When Rb₂Ag₂HfS₄ in C222 is calculated with DFT (r2SCAN), the formation energy is -1.2 eV atom⁻¹.

We ran DFT (PBEsol) on In3GaAl2As6 in Cm (+2.4% biaxial strain in the (001) plane, other dimensions held) and found that its absorption edge at α = 10 μm⁻¹ is 1.567 eV, its R at 589 nm is 42.94 %, its refractive index n (λ = 589 nm) is 3.945, its 589 nm extinction coefficient is 1.790, its refractive index n (λ = 193 nm) is 0.963 and its 193 nm extinction coefficient is 2.305.